Simulation summary

[r2SCAN+U] LiMnPO4 (Pnma): lithium electric field gradient (Vzz) = -0.064 ×10²¹ V/m², electric field gradient asymmetry η at the lithium nucleus = 0.08, Li quadrupolar coupling constant CQ (absolute value) = 0.062 MHz, highest zero-field quadrupole resonance frequency of the Li nuclei = 0.031 MHz, manganese electric field gradient (Vzz) = 3.66 ×10²¹ V/m², electric field gradient asymmetry η at the manganese nucleus = 0.34
[r2SCAN meta-GGA] tetragonal Bi2MgPt2Ti (I-42d, No. 122): magnesium electric field gradient (Vzz) = 0.12 ×10²¹ V/m², electric field gradient asymmetry η at the magnesium nucleus = 0.00, Mg quadrupolar coupling constant CQ (absolute value) = 0.599 MHz, highest zero-field quadrupole resonance frequency of the Mg nuclei = 0.180 MHz, titanium electric field gradient (Vzz) = -0.63 ×10²¹ V/m², electric field gradient asymmetry η at the titanium nucleus = 0.00
[r2SCAN+U] rhombohedral Ac2MgO6V (R-3, No. 148): magnesium electric field gradient (Vzz) = 0.189 ×10²¹ V/m², electric field gradient asymmetry η at the magnesium nucleus = 0.00, Mg quadrupolar coupling constant CQ (absolute value) = 0.909 MHz, highest zero-field quadrupole resonance frequency of the Mg nuclei = 0.273 MHz, actinium electric field gradient (Vzz) = 2.31 ×10²¹ V/m², electric field gradient asymmetry η at the actinium nucleus = 0.00
[r2SCAN meta-GGA] orthorhombic Co2N (Pnnm, No. 58): cobalt electric field gradient (Vzz) = -4.61 ×10²¹ V/m², electric field gradient asymmetry η at the cobalt nucleus = 0.56, Co quadrupolar coupling constant CQ (absolute value) = 46.9 MHz, highest zero-field quadrupole resonance frequency of the Co nuclei = 9.71 MHz, nitrogen electric field gradient (Vzz) = 0.60 ×10²¹ V/m², electric field gradient asymmetry η at the nitrogen nucleus = 0.37
[r2SCAN meta-GGA] tetragonal AlGe2Ru3 (P4/mmm, No. 123): aluminum electric field gradient (Vzz) = 0.50 ×10²¹ V/m², electric field gradient asymmetry η at the aluminum nucleus = 0.00, Al quadrupolar coupling constant CQ (absolute value) = 1.79 MHz, highest zero-field quadrupole resonance frequency of the Al nuclei = 0.537 MHz, germanium electric field gradient (Vzz) = -0.77 ×10²¹ V/m², electric field gradient asymmetry η at the germanium nucleus = 0.00
[r2SCAN meta-GGA] orthorhombic AsP2Zr4 (Cmcm, No. 63): arsenic electric field gradient (Vzz) = 9.70 ×10²¹ V/m², electric field gradient asymmetry η at the arsenic nucleus = 0.43, As quadrupolar coupling constant CQ (absolute value) = 72.9 MHz, highest zero-field quadrupole resonance frequency of the As nuclei = 37.6 MHz, phosphorus electric field gradient (Vzz) = -1.70 ×10²¹ V/m², electric field gradient asymmetry η at the phosphorus nucleus = 0.28
[r2SCAN+U+rVV10] hexagonal Cl9Cs3Fe2 (P63/mmc, No. 194): iron electric field gradient (Vzz) = 1.88 ×10²¹ V/m², electric field gradient asymmetry η at the iron nucleus = 0.01
[r2SCAN meta-GGA] hexagonal Al9BaRh2 (P6/mmm, No. 191): barium electric field gradient (Vzz) = -1.47 ×10²¹ V/m², electric field gradient asymmetry η at the barium nucleus = 0.00, Ba quadrupolar coupling constant CQ (absolute value) = 8.39 MHz, highest zero-field quadrupole resonance frequency of the Ba nuclei = 4.19 MHz, rhodium electric field gradient (Vzz) = -3.88 ×10²¹ V/m², electric field gradient asymmetry η at the rhodium nucleus = 0.00